Task: estimate the DD-RSH-CAM result for GaAlN2 (P4/nmm) (at 2 GPa).
Answer: calculated minimum direct band gap 4.263 eV